DFT results

r2SCAN+rVV10 predicts that V2CTe2 (R-3m) has an exfoliation energy per unit area of 23.0 meV Å⁻², an E_exfol/atom of 42 meV per atom, an exfoliation energy relative to a lower-energy bulk stacking of 26.5 meV Å⁻², a N(E_F) of the monolayer of 0.40 per eV per atom and a work function W of the 2D sheet of 4.46 eV.

r2SCAN+U predicts that a random alloy of Bi2Fe3.5Al0.5O9 (Pbam) has a ΔH_f of -1.73 eV atom⁻¹.

r2SCAN with HSE06 band edges gives carbon on the silicon site (C_{Si}) in 10H-SiC (P3m1) (1c (2/3, 1/3, 0.9), at the chemical potentials most favorable to the defect) a defect formation energy ΔH_D,q (q = 0, E_F = E_V) of 3.35 eV.

r2SCAN predicts that the (001) surface of BiMoO4F (C2/m) (ending in O over Mo) has a displacement of surface oxygen atoms away from the middle of the slab of -0.24 Å.

r2SCAN gives CaY4Ag5 (100) (P4/mmm) (CaY4 termination above 5 Ag) a work function φ of 3.29 eV.

HSE06 predicts that a strontium-on-silver substitution (Sr_{Ag}) in Ag2BeSiS4 (I-4) (2c site (0, 0.5, 0.25)) has a trap level E_t − E_v (1+/1-) of 3.00 eV and a trap depth E_c − E_t (1+/1-) of 0.39 eV.

r2SCAN with HSE06 band edges predicts that a lithium-on-magnesium substitution (Li_{Mg}) in clinopyroxene MgGeO3 (C2/c) (Wyckoff site 4e at 0, 0.73, 0.25, growth conditions giving the lowest defect formation energy) (remark: further charges may be stable) has a defect formation energy at mid-gap of 0.84 eV.

r2SCAN predicts that Sr2OsH6 (331) (Fm-3m) (2 H termination above SrH) has a surface formation energy of 0.74 J m-2.